Calculated properties

## half-Heusler MgPtSb, +0.5% biaxial strain parallel to (110)
LAK results
average DOS within approximately ±0.2 eV of the Fermi level: 0.397 states/eV per atom
⟨vF⟩: 8.350 10⁵ m/s
strain energy Es: 0.488 meV/atom
mean biaxial stress (tension positive): 0.734 GPa

## ordered Mg0.5Hg0.5S in #166, +1% biaxial strain parallel to (0001)
WC results
average volume per atom: 24 Å³/atom

## ordered TiW0.5Mo0.5SSe3 in #25
r²SCAN+D3(BJ) results
average DOS within approximately ±0.4 eV of the Fermi level: 0.483 states/eV per atom
highest Γ-point phonon frequency of the simulation cell: 386.9 cm⁻¹
ΔH_mix relative to W3MoS2Se6 (Pmm2) and Ti3MoS2Se6 (Pmm2): 41.55 meV/atom

## zinc-blende SiGe in F-43m, +2.4% shear strain between [001] and [110]
r2SCAN results
calculated electronic band gap: 0.6 eV
experimental value: Si0.5Ge0.5 (alloy, amorphous): optical gap = 1.43 eV (film, hydrogenated a-Si,Ge:H, about 50 at.% Ge, magnetron sputtered, Tauc plot)